Simulation summary

PET-MAD, on a structure that it relaxed and DFT didn't run on Pd2Ag7 [P-31m], (2-1-11) surface finished: O adsorption energy from a machine-learned potential (structure relaxed with the same potential) = 1.42 eV, adsorption energy E_ads of OOH (structure optimized and energy computed with a machine-learning interatomic potential) = 3.63 eV, difference in adsorption energies (O minus OOH) from geometry optimisation with a machine-learned force field = -2.20 eV
PET-MAD, on a structure that it relaxed and DFT didn't run on Rh2IrPd [No. 166], (0001) surface plane finished: O adsorption energy from a machine-learned potential (structure relaxed with the same potential) = 1.46 eV, adsorption energy E_ads of OH (structure optimized and energy computed with a machine-learning interatomic potential) = 0.53 eV, difference in adsorption energies (O minus OH) from geometry optimisation with a machine-learned force field = 0.94 eV
PET-MAD, on a structure that it relaxed and DFT didn't run on Rh2Ga2Ge [No. 164], (01-11) surface plane finished: O adsorption energy from a machine-learned potential (structure relaxed with the same potential) = 0.98 eV, adsorption energy E_ads of CO (structure optimized and energy computed with a machine-learning interatomic potential) = -1.54 eV, difference in adsorption energies (O minus CO) from geometry optimisation with a machine-learned force field = 2.52 eV
PET-MAD, on a structure that it relaxed and DFT didn't run on fluorite-type PtGa2 [No. 225], (111) surface plane finished: O adsorption energy from a machine-learned potential (structure relaxed with the same potential) = 1.29 eV, adsorption energy E_ads of CO (structure optimized and energy computed with a machine-learning interatomic potential) = -0.56 eV, difference in adsorption energies (O minus CO) from geometry optimisation with a machine-learned force field = 1.85 eV
PET-MAD, on a structure that it relaxed and DFT didn't run on RhInSn [No. 69], (010) surface plane finished: O adsorption energy from a machine-learned potential (structure relaxed with the same potential) = 0.28 eV, adsorption energy E_ads of CO (structure optimized and energy computed with a machine-learning interatomic potential) = -1.34 eV, difference in adsorption energies (O minus CO) from geometry optimisation with a machine-learned force field = 1.61 eV
learned potential, on a structure that it relaxed and DFT didn't run on Heusler Pd2MnSn, (111) surface plane finished: O adsorption energy from a machine-learned potential (structure relaxed with the same potential) = -0.06 eV, adsorption energy E_ads of CO (structure optimized and energy computed with a machine-learning interatomic potential) = -0.81 eV, difference in adsorption energies (O minus CO) from geometry optimisation with a machine-learned force field = 0.76 eV
PET-MAD, on a structure that it relaxed and DFT didn't run on 1T-RhTe2 [P-3m1], (0001) surface finished: O adsorption energy from a machine-learned potential (structure relaxed with the same potential) = 1.92 eV, adsorption energy E_ads of OH (structure optimized and energy computed with a machine-learning interatomic potential) = 0.73 eV, difference in adsorption energies (O minus OH) from geometry optimisation with a machine-learned force field = 1.19 eV